SiTe2(01-11) deposited on CdP2(100) was studied in r2SCAN+rVV10 with HSE06 band edges (remark: this method failed a lab check: a barrier's change between two metals on one substrate), where its electron barrier equals 1.75 eV and its hole barrier equals 0.369 eV. Within r2SCAN+rVV10, I4/mcm FeSn2(110) on Pm-3m LaZn(111) is found to have a work of separation of 2.53 J/m², a shortest distance across of 2.56 Å and a contact potential of 1.02 eV. Fm-3m TbAs(100) on P63cm YInO3(10-10) was studied in r2SCAN+rVV10, where its shortest distance across equals 2.14 Å and its interface dipole equals 0.745 eV. Within r2SCAN+rVV10, a NbP(101)/Ba2NF(0001) stack (remark: this method failed a lab check: work of separation) is found to have a work of separation of 1.18 J/m². Within r2SCAN+rVV10, an Ag(110)/La2TiO5(001) stack, coincidence cell 2 (remark: this method failed a lab check: work of separation) is found to have a work of separation of 0.965 J/m². Fm-3m ThN(100) on Pnma BaCu2S2(100) was studied in r2SCAN+rVV10 (remark: this method failed a lab check: work of separation), where its work of separation equals 2.21 J/m². Au(001) on a trigonal boria-structured B2O3(01−11) substrate was studied in r2SCAN+rVV10 with HSE06 band edges, where its electron barrier equals 3.67 eV. an InGaAs2(001) [zincblende (100)]/GaAs(100) stack, coincidence cell 2 was studied in r2SCAN+rVV10, where its work of separation equals 2.15 J/m², its shortest distance across equals 2.44 Å and its interface dipole equals -0.409 eV. Within HSE06 + SOC, the In0.25Al0.375Ga0.375As/In0.4375Ga0.5625As0.5625P0.4375 heterojunction (substrate: InP(001)) is found to have an electron barrier from the first layer into the second of -0.204 eV, a hole barrier from the first layer into the second of -0.0379 eV, a calculated first layer's gap of 1.19 eV and a calculated second layer's gap of 0.944 eV. the MnPS4 bilayer was studied in r2SCAN+rVV10 (remark: this method failed a lab check: work of separation), where its work of separation equals 0.251 J/m². Within r2SCAN+rVV10, a Sr(0001)/RuAl(110) stack is found to have a work of separation of 2.20 J/m², a shortest distance across of 2.81 Å and a contact potential of -1.99 eV. Within r²SCAN, ZrO2 with a TiZr metal gate (remark: a learned potential made the glass) is found to have a work function of the parted electrode of 3.47 eV and a unrelaxed work of separation of 4.51 J/m². a PbS(110)/Cu2HgSiTe4(110) stack, coincidence cell 3 was studied in r2SCAN+rVV10, where its work of separation equals 0.652 J/m², its shortest distance across equals 2.17 Å and its interface dipole equals -0.305 eV. Within r2SCAN+rVV10, a hexagonal Si3N4(10-10)/LaFeO3(001) stack, coincidence cell 2 is found to have a work of separation of 2.62 J/m², a shortest distance across of 1.65 Å and an interface dipole of 1.50 eV. Within r2SCAN+rVV10, an Ag3AsS4(010)/Sb2Te3(0001) stack is found to have a work of separation of 0.301 J/m², a shortest distance across of 3.38 Å and an interface dipole of 0.355 eV. R3m GeTe(11-20) on I4/m Ba2CaWO6(112) was studied in r2SCAN+rVV10 with HSE06 band edges, where its valence offset (film less substrate) equals 3.76 eV and its conduction offset (film less substrate) equals 0.219 eV. Within r2SCAN+rVV10, CuAu(101) on a wolframite-structured InTaO4(−111) substrate (remark: this method failed a lab check: a work of adhesion's change between two substrates) is found to have a work of separation of 0.990 J/m², a work of adhesion (at most twice the metal's surface energy) of 0.989 J/m² and a contact angle of 107 degrees. Within r2SCAN+rVV10, an InTe(111)/SrAgP(0001) stack is found to have a shortest distance across of 2.62 Å and an interface dipole of 2.37 eV. Within r2SCAN+rVV10, a Na(110)/α-W(110) stack, coincidence cell 2 is found to have a work of separation of 1.43 J/m², a shortest distance across of 2.99 Å and a contact potential of -2.08 eV. Within r2SCAN+rVV10, Rh(111) on AlF3(11−20) (rhombohedral trifluoride structure) (remark: this method failed a lab check: a work of adhesion's change between two substrates) is found to have a work of separation of 0.350 J/m², a work of adhesion (at most twice the metal's surface energy) of 0.348 J/m² and a contact angle of 150 degrees. Within r2SCAN+rVV10, a ZnSe(111)A/Sr2NBr(0001) stack, coincidence cell 2 is found to have a work of separation of 0.829 J/m², a shortest distance across of 2.42 Å and an interface dipole of -0.955 eV. P42/nmc Zn3P2(101) on P63/mmc SrIn2P2(0001) was studied in r2SCAN+rVV10 with HSE06 band edges, where its valence offset (film less substrate) equals -0.258 eV and its conduction offset (film less substrate) equals -0.0893 eV. Within r2SCAN+rVV10, a NbO(100)/TaN(11-20) (P-62m) stack is found to have a shortest distance across of 2.17 Å. the Re(10-10)/1L-TiS3 contact was studied in r2SCAN+rVV10 (remark: the sheet didn't stay whole), where its unrelaxed work of separation equals 5.80 J/m², its spacing equals 1.76 Å, its work function of the contact equals 4.84 eV and its change of vacuum level on adding the sheet equals -0.0193 eV.